Calculated properties

formula & space group & functional & single-shot GW inelastic MFP of excited electrons at 5 eV [nm] & hot-hole lifetime at 2 eV (G0W0) [fs] & inelastic mean free path (IMFP) of 2 eV holes from G₀W₀ [nm] \\
\hline
trigonal AlZn4Cu5 & P-3m1, No. 164 & G₀W₀@r2SCAN & 3.9 & 18.0 & 6.1 \\